Simulation summary

compound  space group  system  method  remark  result  expt.
Al3Sn  I4/mmm, tetragonal  -  r2SCAN  -  calculated VBM–CBM gap 0.00 eV  -
Cd4SSe2Te  Pmmm  -  MACE-MPA-0 (machine-learned potential)  -  Debye temperature from elastic wave velocities 215.4 K  -
CdNiS2  P3m1, trigonal  -  LDA  doubtful: it relaxed to a cell whose proportions differ from the given one's by over 8%  D(E) averaged from about 0.4 eV below to about 0.4 eV above EF 0.805 states/eV per atom; largest atomic spin magnetic moment 0.000 μB  -
TiTaWVC2  Pm, monoclinic  (1+1) SL  optB88-vdW  doubtful: the average over energy may be far from the value at the Fermi level itself, and can even change the other way  D(E) averaged from about 0.4 eV below to about 0.4 eV above EF 0.467 states/eV per atom  -
FeCoPdNi  Pmmm, orthorhombic  -  PBEsol  -  lattice parameter along the a axis 3.562 angstrom; unit-cell parameter b 3.581 angstrom; c-axis length 3.692 angstrom; D_calc 9.869 g/cm3; avg. NN distance rNN 2.526 angstrom; average nearest-neighbor distance around Co (CN = 12) 2.554 angstrom  -
MoSeTe  -  sheet, two layers, turned 180°, Te over Mo  HSE06@PBE  -  calculated VBM–CBM gap 1.18 eV  -
GeSiO4  Pmn21  -  PBEsol  -  mean atomic volume 8.6 Å³ per atom  -
Eu2STe  P4/mmm, tetragonal  -  PBEsol  -  D_calc 6.818 g/cm3; avg. NN distance rNN 3.043 angstrom; lattice parameter along the a axis 4.303 angstrom; c-axis length 6.098 angstrom; average nearest-neighbor distance around S (CN = 6) 3.045 angstrom  -
MoS2  -  sheet, two layers, turned 180°, S over S  PBE  -  CBM depth below vacuum 4.14 eV  -
Fe2CoPt3Rh2  Pmm2, orthorhombic  -  SevenNet-0 (machine-learned potential)  -  Voigt–Reuss–Hill shear modulus 67.52 GPa; E_VRH 182.4 GPa; highest phonon frequency at q = 0 for the cell used in the calculation 207.0 cm⁻¹  -
HfZrTi2Nb2N6  P3m1, trigonal  (1+1) SL  PET-OMAD-S (machine-learned potential)  -  mean atomic volume 10.5 Å³ per atom  -
Ti2SiPb  Pmmm, orthorhombic  -  r2SCAN  doubtful: it includes the strain energy of another functional's geometry  E_form -0.11 eV per atom  -
TaSF2  P4/mmm, tetragonal  -  PET-MAD-S 1.6 (machine-learned potential)  -  mean atomic volume 19.3 Å³ per atom  -
Ta2Nb2C2TeS  Pmm2  1 + 1 superlattice  rVV10  -  D(E) averaged from about 0.4 eV below to about 0.4 eV above EF 0.427 states/eV per atom  -
HfZrSiGeO8  I-4  1 + 1 superlattice  PBE  doubtful: it includes the strain energy of another functional's geometry  E_form -2.78 eV per atom  -
molybdenum(IV) selenide  -  two-dimensional crystal, two monolayers stacked with a 180° twist, selenium above selenium  PBEsol  -  IP 5.34 eV  -
CdZnSSe  R3m, rhombohedral  -  PET-OMAD-S (machine-learned potential)  -  E_form -0.66 eV per atom  -
CuAu-ordered InGaSb2  -  -  PET-OMat-S (machine-learned potential)  -  E_form -0.11 eV per atom  -
AgCuIn2S4  I-4  -  LDA  -  E_form -0.55 eV per atom  -
InGa2AlAs2P2  Pm, monoclinic  (2+2) SL  PBEsol  -  D_calc 4.502 g/cm3; avg. NN distance rNN 2.416 angstrom; lattice parameter along the a axis 6.930 angstrom; unit-cell parameter b 4.003 angstrom; c-axis length 13.31 angstrom; β angle of the conventional unit cell 100.0 degrees  -
tungsten telluride  -  two-dimensional crystal, bilayer, parallel stacking, Te over W  rev-vdW-DF2  doubtful  IP 4.92 eV  -
BaAl4  I4/mmm, tetragonal  -  PBEsol  -  E_form -0.24 eV per atom  formation enthalpy = -28 kcal/mol (298 K)
AlGaAs2  P3m1  1 + 1 superlattice  MACE-MPA-0+D3(BJ) (machine-learned potential)  -  Voigt–Reuss–Hill shear modulus 33.39 GPa; E_VRH 88.24 GPa  -
SnS2  -  sheet  HSE06@PBE  -  calculated lowest direct band-gap energy E_dir 2.660 eV  -